Calculated properties

Task: estimate the HSE06 result for the (11-20) surface of Au2Sb in P63/mmc (4.2 Å film) (remark: doubtful: it includes the strain energy of another functional's geometry).
Answer: surface energy σ 0.4 J/m²

Task: estimate the r2SCAN result for the Sc2Mn2CSi2 (100) surface in I4/mmm, No. 139 (3.8 Å film).
Answer: surface energy σ 1.5 J/m²

Task: estimate the GAM result for the (010) surface of Ag6ZnGa5 in C2/m (8.7 Å film) (remark: doubtful: it includes the strain energy of another functional's geometry).
Answer: surface energy σ 0.7 J/m²

Task: estimate the HISS result for the (100) surface of V4N3 in I4/mmm (4.0 Å film) (remark: doubtful: it includes the strain energy of another functional's geometry).
Answer: surface energy σ 1.3 J/m²